r²SCAN gives Ca<sub>2</sub>Ga<sub>3</sub>Ir<sub>2</sub>Sn [Cm] a DOS at the Fermi level of 0.45 per eV per atom.
r²SCAN predicts that GaPt<sub>2</sub>Sc<sub>2</sub> [C2/c] has a Drude plasma energy ħΩ_p of 2.90 eV, an rms Fermi velocity ⟨v_F²⟩^(1/2) of 3.25 ×10⁵ m/s, a product of resistivity and mean free path of 21.3 ×10⁻¹⁶ Ω m², an ω<sub>p</sub>,min of 2.13 eV, a maximum Drude plasma frequency of 3.40 eV and a ρλ along the most favorable axis of 16.5 ×10⁻¹⁶ Ω m².
r2SCAN+U shifted to the HSE06 gap gives MgFeF4 [P-1] a long-wavelength refractive index of 1.47, an ε<sub>∞</sub> of 2.17, an index of refraction n for 589 nm light of 1.48, a double refraction at long wavelengths of 0.019, a Δn(589 nm) of 0.020 and a V-number of 76.
r²SCAN gives GaPd<sub>4</sub>Sn [Pnma] an E<sub>form</sub> of -0.6 eV/atom.
r²SCAN predicts that La3MgPd8 [R3m] has an average Bader volume of Mg of 8.4 Å3, an average Bader volume of La of 21.0 Å3 and an average Bader volume of Pd of 20.1 Å3.
r²SCAN gives Hf5Rh2In4 [Pbam] a G of 63.3 GPa, a Young's modulus E of 163 GPa, a negative ratio of transverse to axial strain of 0.28, a calculated density of 11.7 g/cm³, a bulk modulus (K) of 125 GPa and a universal anisotropic index of 0.15.
r²SCAN gives HgLa<sub>2</sub>O<sub>2</sub>S<sub>2</sub> [P4<sub>2</sub>/nmc] a VB1–VB2 splitting of 0.00 eV.
r²SCAN gives B<sub>3</sub>Nb [C2/c] a Drude plasma energy ħΩ_p of 4.75 eV, an rms Fermi velocity ⟨v_F²⟩^(1/2) of 5.85 ×10⁵ m/s, a product of resistivity and mean free path of 13.5 ×10⁻¹⁶ Ω m², an ω<sub>p</sub>,min of 4.08 eV, a maximum Drude plasma frequency of 5.11 eV and a ρλ along the most favorable axis of 11.8 ×10⁻¹⁶ Ω m².
r²SCAN gives As<sub>2</sub>CaMn<sub>2</sub> [P-3m1] an in-plane (ab) electron effective mass of 0.98 m_0 and an electron effective mass along c of 1.1 m_0.
r²SCAN gives BiCu<sub>2</sub>O<sub>6</sub>V [P-1] an elastic tensor component C<sub>24</sub> of -28.1 GPa, an elastic tensor component C<sub>25</sub> of 0.4 GPa, an elastic tensor component C<sub>26</sub> of -0.4 GPa, an elastic tensor component C<sub>34</sub> of -33.8 GPa, an elastic tensor component C<sub>35</sub> of -2.3 GPa and an elastic tensor component C<sub>36</sub> of 0.5 GPa.
r²SCAN predicts that Be<sub>2</sub>CsF<sub>8</sub>Y [R32] has an in-plane (ab) electron effective mass of 0.74 m_0 and an electron effective mass along c of 0.71 m_0.
r²SCAN predicts that PbTiSiO5 [C2/c] has a shortest Si–O distance of 1.64 Å, a shortest Ti–O distance of 1.88 Å and a shortest Pb–O distance of 2.38 Å.
r2SCAN shifted to the HSE06 gap predicts that double perovskite IrLa<sub>2</sub>LiO<sub>6</sub> has a calculated blueshift of the absorption onset from the bandgap of 0.06 eV, an energy at which direct absorption first reaches 10 per micrometre of 1.70 eV, a direct contribution to the absorption coefficient at 589 nm of 20 per μm and a maximum theoretical PV efficiency for a 0.5-micrometer-thick absorber (direct absorption only) of 26.0 %.
r²SCAN gives AlMo<sub>6</sub>Sn [Pm-3] a 4d-projected local density of states at the Fermi level per eV per molybdenum atom of 0.65, a 3p-projected local density of states at the Fermi level per eV per aluminum atom of 0.13, a 5s-projected local density of states at the Fermi level per eV per tin atom of 0.010 and a 5p-projected local density of states at the Fermi level per eV per tin atom of 0.12.
r²SCAN predicts that Ga<sub>2</sub>NiRu [Fm-3m] (remark: metallic, and in good metals electrons carry most of the heat) has a Pugh ratio (K/G) of 3.07, a longitudinal sound velocity v<sub>L</sub> of 5.44 km/s, a transverse sound velocity of 2.59 km/s, a Debye-averaged speed of sound of 2.91 km/s, a Debye temperature θ<sub>D</sub> of 371 K and a minimum lattice thermal conductivity of 1.1 W/(m K).
r2SCAN+rVV10 predicts that IrSb<sub>2</sub>Sr<sub>6</sub> [P-62m] has a magnetic moment per atom of 0.0 μB/atom.